scalar-relativistic ωB97M-V gives an isolated pair of neutral Ar and In atoms (lowest electronic state found, classical scattering by the repulsive part of the potential, by centre-of-mass energy) (remark: not checked against measurements) a transport cross-section σtr at E = 100 eV of 4.44 Å², a transport cross-section σtr at E = 300 eV of 2.59 Å², a transport cross-section σtr at E = 1000 eV of 1.36 Å² and a transport cross-section σtr at E = 3000 eV of 0.666 Å².

scalar-relativistic Hartree-Fock predicts that an isolated pair of neutral N and In atoms (lowest electronic state found, classical scattering by the repulsive part of the potential, by centre-of-mass energy) (remark: not checked against measurements) has a transport cross-section σtr at E = 100 eV of 2.87 Å², a transport cross-section σtr at E = 300 eV of 1.64 Å², a transport cross-section σtr at E = 1000 eV of 0.813 Å² and a transport cross-section σtr at E = 3000 eV of 0.363 Å².

scalar-relativistic LDA gives the B–Ti pair (neutral atoms, isolated) (lowest state found, classical two-body scattering using the repulsive portion of V(R), COM collision energy) (remark: not checked against measurements) a transport cross-section σtr at E = 100 eV of 1.80 Å², a transport cross-section σtr at E = 300 eV of 1.01 Å², a transport cross-section σtr at E = 1000 eV of 0.416 Å² and a transport cross-section σtr at E = 3000 eV of 0.162 Å².

scalar-relativistic MP2 predicts that an isolated pair of neutral Rh and Ba atoms (lowest electronic state found, classical scattering by the repulsive part of the potential, by centre-of-mass energy) (remark: not checked against measurements; less sure, as one determinant describes the pair poorly; far from CCSD(T), as second order isn't enough) has a transport cross-section σtr at E = 100 eV of 5.14 Å², a transport cross-section σtr at E = 300 eV of 3.48 Å² and a transport cross-section σtr at E = 1000 eV of 2.01 Å².